DFT results

Task: estimate the r2SCAN+rVV10 result for a C atom (bonded to H and 2 C) of intact adsorbed hexafluoroacetylacetone (enol) on OH-terminated m-HfO2(001) (7.6 bridging OH nm⁻²) (adsorbate coverage of 0.95 per nm²) (remark: at best metastable, as a reacted form is lower).
Answer: bond length C-H 1.08 Å, shortest bond length C-C 1.35 Å, longest bond length C-C 1.50 Å and height above the adsorbate-free surface's top heavy atom 2.0 Å

Q: What does r2SCAN+rVV10 give for a C atom (in C13H17HfO; bonded to 3 H and C; 3.0 Å above the adsorbate-free surface's top heavy atom) of reacted Hf(MeCp)2Me(OMe) (split into C13H17HfO (on Mo and O) and CH3 (on Mo)) on O(2×1)/Mo(110) with threefold-hollow adsorption at θ_O = 0.5 (adsorbate coverage of 0.55 per nm²) (remark: other products may be lower)?
A: The bond length C-H is 1.09 Å and the bond length C-C is 1.49 Å.

Q: What does r2SCAN+rVV10 give for a C atom (bonded to H and 2 N; C-N 1.31 to 1.36 Å) of intact adsorbed 1,2,4-triazole on amorphous SiO2 surface with F at an areal density of 4.1 atoms/nm² (adsorbate coverage of 0.69 per nm²) (remark: one small patch, and a learned potential made the glass; the surface is metastable, as it has a lower form)?
A: The bond length C-H is 1.08 Å and the height above the adsorbate-free surface's top heavy atom is 1.4 Å.